{"formula": "Fe3CoPt4Ni4 intermetallic", "sg": "No. 25", "case": "uniaxial [100] strain of +1%", "xc": "PBE", "DOS within ~0.4 eV of E_F [states/eV per atom]": 0.936, "spin polarization near E_F [%]": -53.16, "largest local spin magnetic moment μ_spin [μ_B]": 3.084, "strain-induced change in total energy [meV per atom]": 0.699, "uniaxial stress (+ tensile, − compressive) [GPa]": 1.688}